Q: What does HSE06 give for orthorhombic Be3(PO4)2 in No. 43?
A: The atomic volume is 10 A^3/atom.

Q: What does r²SCAN give for cubic Nd2Ge2O7 in No. 227?
A: The atomic volume is 12 A^3/atom.